DFT results

## layered perovskite K2SrTa2O7, neutral missing oxygen atom (v(O)) (site 1 of 3), 24-atom cell, from the pure elements
GGA-PBEsol results
ΔE_f: 5.9 eV

## GaAl3AsSb3 in P3m1, no. 156, neutral missing antimony atom (v(Sb)) (site 3 of 3), 32-atom cell, from the pure elements
optB86b-vdW results
remark: doubtful: it includes the strain energy of another functional's geometry
ΔE_f: 2.9 eV

## Fe3CoPt2Ni6 in Pm, no. 6
GGA-PBEsol results
formation energy per atom: -0.1 eV atom⁻¹

## Ti3S5Te in P3m1
PBEsol+DMFT results
largest long-lived d-shell local moment in the paramagnetic state: 0.057 Bohr magnetons
max. d-shell μ_inst: 1.526 Bohr magnetons

## SrMg2CrN4 in Pmn21, no. 31, sulfur-for-nitrogen substitution (S(N)) (site 1 of 3), 1 in 16
HSE06 hybrid DFT results
substitution energy: -1.1 eV

## NiZnAs in F-43m, no. 216, neutral antisite arsenic on the nickel sublattice (As(Ni)), 24-atom cell, from the pure elements
HSE06 hybrid DFT results
remark: doubtful: it includes the strain energy of another functional's geometry
ΔE_f: 1.9 eV

## Rb3NbSe3Te in R3m, no. 160, neutral interstitial rubidium (Rb(i)), 32-atom cell
HSE06 hybrid DFT results
calculated largest gap near E_F: 2.007 eV
cell spin magnetic moment: 1 Bohr magnetons
largest local spin magnetic moment μ_spin: 0.403 Bohr magnetons

## ZnTe in P42/mnm, (100) surface, 14.8 Å film
vdW-DF2 results
remark: doubtful: it includes the strain energy of another functional's geometry
specific surface energy: 0.1 J/m²
observed: ZnTe (F-43m): surface energy 0.56 J/m² ((110) face, fracture energy, fracture experiments)

## Zr3O in R-3c, no. 167, niobium-for-zirconium substitution (Nb(Zr)), 1 in 24
r2SCAN meta-GGA results
unit cell dimension a: 5.649 Å
c lattice constant: 15.54 Å
average bond length at the dopant site (2 nearest neighbors): 2.220 Å
volume change per atom: -0.803 %

## InCoSb in F-43m, no. 216, iridium-for-cobalt substitution (Ir(Co)), 1 in 8
AM05 results
near-Fermi-level density of states (DOS, window half-width ≈ 0.4 eV): 0.706 states/eV per atom

## CrIr3 in Pm-3m, Ru substituting for Cr, 1 in 8
BEEF-vdW results
near-Fermi-level density of states (DOS, window half-width ≈ 0.4 eV): 0.824 states/eV per atom
DOS spin polarization near E_F: 27.91 %
largest local spin magnetic moment μ_spin: 1.944 Bohr magnetons

## Ca2LaTaN4 in Pmn21, no. 31, neutral missing nitrogen atom (v(N)) (site 2 of 3), 32-atom cell, from the pure elements
SevenNet-0 (machine-learned potential) results
remark: doubtful: it relaxed to a cell whose proportions differ from the given one's by over 8%
ΔE_f: 3.6 eV